Simulation summary

Compound	Space group	Method	Largest acousto-optic figure of merit for longitudinal sound [10⁻¹⁵ s³/kg]	Largest Brillouin figure n⁷p²/ρv [10⁻⁹ m² s/kg]
Cs<sub>2</sub>SiAsP	P-1	r2SCAN+rVV10	87.4	1024.2
Cs<sub>4</sub>SnSiP<sub>4</sub>	C2	r2SCAN+rVV10	106.6	1097.8
BaHg<sub>2</sub>O<sub>2</sub>	C2/m	r2SCAN	262.34	1393.7